Simulation summary

DFT-PBEsol run on hydroxylated α-cristobalite SiO2(101) (single silanols, 4.9 OH/nm²), band of the rock of CH2 bonded to two C (mixed with the C-C stretch of CH2 bonded to two C; the 3rd highest in wavenumber of 5 such; one mode per cell) at the reacting site after the step O-H* + Ir(EtCp)(cod) → O-Ir(cod)* + EtCpH (cod = 1,5-cyclooctadiene), 1.6 nm² supercell (remark: not checked against measurements; another conformer than in r2SCAN+rVV10; the product may have lower forms) finished: infrared intensity (per cell, field normal to the surface) = 0.2 km/mol